First-principles data

Hf4ZnC2 (space group Cmcm) / DFT (r2SCAN) / mean Bader charge on hafnium atoms: 1.55 e / mean Bader charge on zinc atoms: -1.69 e / mean Bader charge on carbon atoms: -2.25 e
Al4CoSr (space group Pmma) / DFT (r2SCAN) / nearest-neighbour Co–Al distance: 2.29 Å / nearest-neighbour Sr–Co distance: 3.17 Å
MnW4Nb5 (space group P4/mmm) / DFT (r2SCAN) / width of the photon-energy range with hyperbolic dispersion: 0.00 eV / average interband ε₂ between 800 and 2500 nm: 48
Mn2NiSe4 (space group Fd-3m) / DFT (r2SCAN) / interband part of Im ε(ω) at a photon energy of 0.5 eV: 47 / interband part of Im ε(ω) at a photon energy of 0.75 eV: 30 / interband part of Im ε(ω) at a photon energy of 1 eV: 17 / interband part of Im ε(ω) at a photon energy of 1.25 eV: 10 / interband part of Im ε(ω) at a photon energy of 1.5 eV: 8.5 / interband part of Im ε(ω) at a photon energy of 2 eV: 8.7
PtNiMo2 (space group Pmm2) / DFT (r2SCAN) / nearest-neighbour Ni–Pt distance: 2.66 Å / minimum Mo–Mo interatomic distance: 2.68 Å / nearest-neighbour Mo–Ni distance: 2.68 Å
Li6Fe2O7 (space group P-1) / hybrid DFT (HSE06) / theoretical smallest direct band-gap energy Eg,dir: 2.69 eV
Cs2GeSiTe4 (space group Fddd) / r2SCAN+rVV10 / mean atomic volume: 41.5 Å3/atom
Pd3SrSi2 (space group P6/mmm) / DFT (r2SCAN) / Drude plasma frequency: 4.99 eV / √⟨v_F²⟩: 5.77 ×10⁵ m/s / ρ0 × λ: 13.0 ×10⁻¹⁶ Ω m² / lowest Drude plasma frequency: 3.88 eV / Drude plasma energy (maximum over directions): 6.67 eV / resistivity–mean free path product along the best axis: 8.18 ×10⁻¹⁶ Ω m²
PtRh5Mg6 (space group Immm) / DFT (r2SCAN) / reflectivity at 450 nm: 54 % / reflectivity at 550 nm: 58 % / reflectivity at 633 nm: 59 % / reflectivity at 650 nm: 59 %
W2TaSe4S2 (space group R3m) / r2SCAN+rVV10 / theoretical E_gap: 0.00 eV
Bi3Ba7O2 (space group I4/mmm) / r2SCAN+rVV10 / density of states at the Fermi level with spin-orbit coupling: 0.38 per eV per atom
PuULi2Br8 (space group P2/m) / r2SCAN+U shifted to the HSE06 gap / index of refraction along b at a wavelength of 589 nm: 1.80 / n(589 nm) at 41° from the a axis: 1.82 / principal index of refraction at λ = 589 nm with vibration direction 44° from c: 1.90